{"compound": "Co3ZnN", "space_group": "Pm-3m", "method": "PBEsol", "mean spin polarisation of a current that phonons alone scatter [%]": -43, "largest spin polarisation along any direction of a current that phonons alone scatter [%]": 43, "size of the mean spin polarisation of a current that phonons alone scatter [%]": 43, "phonon-limited resistivity at 300 K along the best direction [μΩ cm]": 38.03}
{"compound": "Fe5B2", "space_group": "Cmmm", "method": "PBEsol", "mean spin polarisation of a current that phonons alone scatter [%]": 52, "largest spin polarisation along any direction of a current that phonons alone scatter [%]": 62, "size of the mean spin polarisation of a current that phonons alone scatter [%]": 52, "phonon-limited resistivity at 300 K along the best direction [μΩ cm]": 14.91}
{"compound": "Co3Ni", "space_group": "Pm-3m", "method": "PBEsol", "mean spin polarisation of a current that phonons alone scatter [%]": 92, "largest spin polarisation along any direction of a current that phonons alone scatter [%]": 92, "size of the mean spin polarisation of a current that phonons alone scatter [%]": 92, "phonon-limited resistivity at 300 K along the best direction [μΩ cm]": 2.03}
{"compound": "Mn2FeGe3", "space_group": "Cmmm", "method": "PBEsol", "mean spin polarisation of a current that phonons alone scatter [%]": 65, "largest spin polarisation along any direction of a current that phonons alone scatter [%]": 81, "size of the mean spin polarisation of a current that phonons alone scatter [%]": 65, "phonon-limited resistivity at 300 K along the best direction [μΩ cm]": 4.98}
{"compound": "FeB-type MnB", "method": "PBEsol", "mean spin polarisation of a current that phonons alone scatter [%]": -53, "largest spin polarisation along any direction of a current that phonons alone scatter [%]": 58, "size of the mean spin polarisation of a current that phonons alone scatter [%]": 53, "phonon-limited resistivity at 300 K along the best direction [μΩ cm]": 17.99}
{"compound": "MnCo3Ge2", "space_group": "P-3m1", "method": "PBEsol", "mean spin polarisation of a current that phonons alone scatter [%]": 94, "largest spin polarisation along any direction of a current that phonons alone scatter [%]": 95, "size of the mean spin polarisation of a current that phonons alone scatter [%]": 94, "phonon-limited resistivity at 300 K along the best direction [μΩ cm]": 17.88}
{"compound": "MnFe14Al", "space_group": "Cmmm", "method": "PBEsol", "mean spin polarisation of a current that phonons alone scatter [%]": 30, "largest spin polarisation along any direction of a current that phonons alone scatter [%]": 32, "size of the mean spin polarisation of a current that phonons alone scatter [%]": 30, "phonon-limited resistivity at 300 K along the best direction [μΩ cm]": 30.01}
{"compound": "orthorhombic MnCoSi", "space_group": "Pnma", "method": "PBEsol", "mean spin polarisation of a current that phonons alone scatter [%]": 72, "largest spin polarisation along any direction of a current that phonons alone scatter [%]": 84, "size of the mean spin polarisation of a current that phonons alone scatter [%]": 72, "phonon-limited resistivity at 300 K along the best direction [μΩ cm]": 45.84}